compound & method & valence offset (film less substrate) [eV] & conduction offset (film less substrate) [eV] \\
\hline
La2SiO5(10-1)/MgCl2(0001) & r2SCAN+rVV10 with HSE06 band edges & 2.09 & 1.33 \\